| Formula | Case | Method | Remark | Result |
|---|---|---|---|---|
| amorphous InGaZnO4 of low density (4.75 g/cm³) | O atom (bonded to 2 In and 1 Ga; 3.11 Å from the defect) at interstitial H (charge +1; as a hydroxyl; nearest metals Ga at 2.5 Å, Ga at 2.5 Å, Zn at 2.6 Å, In at 2.9 Å and In at 3.2 Å) | HSE06 on r2SCAN geometries | such values missed their lab check; a learned potential made the glass; the structure isn't a minimum in HSE06 | electric quadrupole coupling constant C_Q of the O-17 nucleus 5.25 MHz |
| amorphous In-Ga-Zn oxide (In:Ga:Zn = 10:1:1) | O atom (bonded to 4 In; 3.07 Å from the defect) at interstitial H (charge -1; as H on metal; nearest metals In at 1.8 Å, In at 2.1 Å, In at 2.9 Å, In at 2.9 Å and In at 3.2 Å) | LAK on r2SCAN geometries | such values missed their lab check; a learned potential made the glass; usually not the lowest form at this charge | electric quadrupole coupling constant C_Q of the O-17 nucleus -1.69 MHz |
| In-Ga-Zn oxide (amorphous, 5:1:6 metal atomic ratio) | O atom (bonded to 4 In at 2.06 to 2.44 Å), defect-free, quenched sample 2 | HSE06 on r2SCAN geometries | such values missed their lab check; a learned potential made the glass | electric quadrupole coupling constant C_Q of the O-17 nucleus -1.37 MHz |
| In-Ga-Zn oxide (amorphous, 3:1:2 metal atomic ratio) | O atom (bonded to 2 In, 1 Ga and 1 Zn; to 1 In, 1 Ga and 1 Zn without the defect; 2.64 Å from the defect) at interstitial H (charge -1; as H on metal; nearest metals Zn at 1.7 Å, In at 1.9 Å, Ga at 2.4 Å, Zn at 3.2 Å and In at 3.3 Å) | r2SCAN | such values missed their lab check; a learned potential made the glass; usually not the lowest form at this charge | electric quadrupole coupling constant C_Q of the O-17 nucleus 2.36 MHz; asymmetry parameter of the nuclear quadrupole interaction 0.46 |
| amorphous In-Ga-Zn oxide (In:Ga:Zn = 4:1:1) | O atom (bonded to 4 In at 2.16 to 2.45 Å), defect-free, quenched sample 3 | HSE06 on r2SCAN geometries | such values missed their lab check; a learned potential made the glass | electric quadrupole coupling constant C_Q of the O-17 nucleus 1.49 MHz |
| In-Ga-Zn oxide (amorphous, 3:1:1 metal atomic ratio) | O atom (bonded to 2 In, 1 Ga and 1 Zn; 3.69 Å from the defect) at an O vacancy (charge 0; the missing O was bonded to 2 In, 1 Ga and 1 Zn; nearest metals In at 1.4 Å, Ga at 1.7 Å, Zn at 2.5 Å, In at 2.5 Å and In at 3.7 Å) | r2SCAN | such values missed their lab check; a learned potential made the glass; the sign means little, as η is near 1 | electric quadrupole coupling constant C_Q of the O-17 nucleus 1.61 MHz; asymmetry parameter of the nuclear quadrupole interaction 0.99 |
| In-Ga-Zn oxide (amorphous, 2:2:1 metal atomic ratio) | O atom (bonded to 1 In, 1 Ga and 1 Zn at 1.82 to 2.16 Å), defect-free, quenched sample 1 | HSE06 on r2SCAN geometries | such values missed their lab check; a learned potential made the glass | electric quadrupole coupling constant C_Q of the O-17 nucleus 4.64 MHz |
| indium zinc oxide (amorphous, 1 In per 2 Zn) | O atom (bonded to 2 In and 1 Zn; 3.57 Å from the defect) at an O vacancy holding one H (charge +1; as H on metal; the missing O was bonded to 2 In and 2 Zn; nearest metals Zn at 1.9 Å, In at 2.1 Å, In at 2.3 Å, Zn at 2.9 Å and Zn at 3.5 Å) | LAK on r2SCAN geometries | such values missed their lab check; a learned potential made the glass | electric quadrupole coupling constant C_Q of the O-17 nucleus 3.43 MHz |
| amorphous In-Ga-Zn oxide (In:Ga:Zn = 4:2:3) | O atom (bonded to 3 In and 1 Zn; 3.37 Å from the defect) at an O vacancy holding one H (charge +1; as H on metal; the missing O was bonded to 1 In, 1 Ga and 2 Zn; nearest metals Ga at 1.7 Å, Zn at 2.1 Å, In at 2.5 Å, Zn at 2.8 Å and Zn at 3.5 Å) | HSE06 on r2SCAN geometries | such values missed their lab check; a learned potential made the glass | electric quadrupole coupling constant C_Q of the O-17 nucleus 2.54 MHz |
| In-Ga-Zn oxide (amorphous, 1:1:2 metal atomic ratio) | O atom (bonded to 1 In, 1 Ga and 2 Zn; 3.96 Å from the defect) at an O vacancy (charge +2; the missing O was bonded to 1 In, 1 Ga and 2 Zn; nearest metals Zn at 1.7 Å, In at 2.3 Å, Ga at 2.5 Å, Zn at 3.1 Å and Zn at 3.3 Å) | HSE06 on r2SCAN geometries | such values missed their lab check; a learned potential made the glass; includes a lasting rearrangement of the glass | electric quadrupole coupling constant C_Q of the O-17 nucleus 2.77 MHz |
| a-Ga2O3 | O atom (bonded to 3 Ga at 1.84 to 1.90 Å) (the lower in coupling of 2 such), defect-free, quenched sample 1 | HSE06 on r2SCAN geometries | such values missed their lab check; a learned potential made the glass | electric quadrupole coupling constant C_Q of the O-17 nucleus 3.79 MHz |
| a-In2O3 | O atom (bonded to 3 In; 2.04 Å from the defect) at interstitial H (charge +1; as a hydroxyl; nearest metals In at 2.6 Å, In at 2.6 Å, In at 2.6 Å, In at 3.1 Å and In at 3.5 Å) | LAK on r2SCAN geometries | such values missed their lab check; a learned potential made the glass | electric quadrupole coupling constant C_Q of the O-17 nucleus 4.55 MHz |
| amorphous In-Ga oxide (In:Ga = 2:1) | O atom (bonded to 2 In and 1 Ga; 2.74 Å from the defect) at an O vacancy holding one H (charge +1; as H on metal; the missing O was bonded to 1 In and 2 Ga; nearest metals Ga at 2.1 Å, Ga at 2.5 Å, In at 3.1 Å, Ga at 3.2 Å and Ga at 3.6 Å) | r2SCAN | such values missed their lab check; a learned potential made the glass | electric quadrupole coupling constant C_Q of the O-17 nucleus 5.73 MHz; asymmetry parameter of the nuclear quadrupole interaction 0.13 |
| gallium zinc oxide (amorphous, 2 Ga per 1 Zn) | O atom (bonded to 3 Zn; 3.12 Å from the defect) at an O vacancy (charge 0; the missing O was bonded to 2 Ga and 2 Zn; nearest metals Ga at 1.4 Å, Ga at 1.6 Å, Zn at 2.1 Å, Zn at 2.6 Å and Ga at 3.4 Å) | HSE06 on r2SCAN geometries | such values missed their lab check; a learned potential made the glass | electric quadrupole coupling constant C_Q of the O-17 nucleus 5.18 MHz |
| indium zinc oxide (amorphous, 2 In per 1 Zn) | O atom (bonded to 4 In; 3.64 Å from the defect) at an O vacancy holding one H (charge +1; as H on metal; the missing O was bonded to 3 In; nearest metals In at 2.0 Å, In at 2.1 Å, In at 2.8 Å, In at 3.3 Å and In at 3.7 Å) | HSE06 on r2SCAN geometries | such values missed their lab check; a learned potential made the glass | electric quadrupole coupling constant C_Q of the O-17 nucleus -3.12 MHz |
| amorphous In-Ga-Zn oxide (In:Ga:Zn = 1:3:6) | O atom (bonded to 1 Ga and 2 Zn; 3.87 Å from the defect) at interstitial H (charge +1; as a hydroxyl; nearest metals Ga at 2.4 Å, Zn at 2.4 Å, Zn at 2.6 Å, Ga at 3.2 Å and Zn at 3.4 Å) | LAK on r2SCAN geometries | such values missed their lab check; a learned potential made the glass | electric quadrupole coupling constant C_Q of the O-17 nucleus 3.77 MHz |
| indium zinc oxide (amorphous, 1 In per 3 Zn) | O atom (bonded to 2 In and 2 Zn; 3.08 Å from the defect) at interstitial H (charge +1; as a hydroxyl; nearest metals Zn at 2.4 Å, Zn at 2.5 Å, Zn at 2.6 Å, In at 2.7 Å and Zn at 2.8 Å) | r2SCAN | such values missed their lab check; a learned potential made the glass; includes a lasting rearrangement of the glass | electric quadrupole coupling constant C_Q of the O-17 nucleus 2.12 MHz; asymmetry parameter of the nuclear quadrupole interaction 0.25 |
| In-Ga-Zn oxide (amorphous, 1:4:1 metal atomic ratio) | O atom (bonded to 1 In and 2 Ga; 3.35 Å from the defect) at an O vacancy (charge +2; the missing O was bonded to 1 In and 2 Ga; nearest metals Ga at 2.4 Å, In at 2.5 Å, Ga at 2.9 Å, Ga at 2.9 Å and Ga at 3.3 Å) | LAK on r2SCAN geometries | such values missed their lab check; a learned potential made the glass | electric quadrupole coupling constant C_Q of the O-17 nucleus 4.72 MHz |
| In-Ga-Zn oxide (amorphous, 5:1:3 metal atomic ratio) | O atom (bonded to 2 In and 2 Zn; 3.78 Å from the defect) at an O vacancy (charge 0; the missing O was bonded to 1 Ga and 2 Zn; nearest metals Ga at 1.6 Å, Zn at 1.7 Å, Zn at 1.7 Å, Zn at 3.0 Å and Zn at 3.2 Å) | HSE06 on r2SCAN geometries | such values missed their lab check; a learned potential made the glass | electric quadrupole coupling constant C_Q of the O-17 nucleus 1.09 MHz |
| indium gallium oxide (amorphous, 1 In per 1 Ga) | O atom (bonded to 2 In and 2 Ga at 1.93 to 2.15 Å), defect-free, quenched sample 1 | r2SCAN with semicore states | such values missed their lab check; a learned potential made the glass | electric quadrupole coupling constant C_Q of the O-17 nucleus -1.82 MHz |
| In-Ga-Zn oxide (amorphous, 1:1:4 metal atomic ratio) | O atom (bonded to 1 In, 1 Ga and 1 Zn; 3.40 Å from the defect) at an O vacancy (charge +2; the missing O was bonded to 2 Ga and 1 Zn; nearest metals Zn at 2.6 Å, Ga at 3.0 Å, Zn at 3.1 Å, Ga at 3.1 Å and In at 3.1 Å) | HSE06 on r2SCAN geometries | such values missed their lab check; a learned potential made the glass; includes a lasting rearrangement of the glass | electric quadrupole coupling constant C_Q of the O-17 nucleus 5.25 MHz |
| In-Ga-Zn oxide (amorphous, 2:1:3 metal atomic ratio) | O atom (bonded to 4 Zn; 3.23 Å from the defect) at an O vacancy holding one H (charge -1; as H on metal; the missing O was bonded to 1 In, 2 Ga and 1 Zn; nearest metals Ga at 1.3 Å, In at 1.7 Å, Zn at 2.7 Å, Ga at 3.1 Å and Zn at 3.3 Å) | HSE06 on r2SCAN geometries | such values missed their lab check; a learned potential made the glass; metals trap two of the electrons, and in HSE06 such forms are almost never as stable as charge +1 | electric quadrupole coupling constant C_Q of the O-17 nucleus 2.57 MHz |
| indium gallium oxide (amorphous, 1 In per 5 Ga) | O atom (bonded to 3 Ga; 3.45 Å from the defect) at interstitial H (charge -1; as H on metal; nearest metals Ga at 1.6 Å, Ga at 2.6 Å, Ga at 3.1 Å, Ga at 3.2 Å and Ga at 3.3 Å) | LAK on r2SCAN geometries | such values missed their lab check; a learned potential made the glass; usually not the lowest form at this charge | electric quadrupole coupling constant C_Q of the O-17 nucleus 5.06 MHz |
| indium zinc oxide (amorphous, 1 In per 1 Zn) | O atom (bonded to 1 In and 3 Zn; 3.12 Å from the defect) at interstitial H (charge -1; as a hydroxyl; nearest metals Zn at 2.5 Å, Zn at 2.5 Å, Zn at 2.6 Å, In at 2.6 Å and In at 2.6 Å) | HSE06 on r2SCAN geometries | such values missed their lab check; a learned potential made the glass; metals trap two of the electrons, and in HSE06 such forms are almost never as stable as charge +1 | electric quadrupole coupling constant C_Q of the O-17 nucleus 1.77 MHz |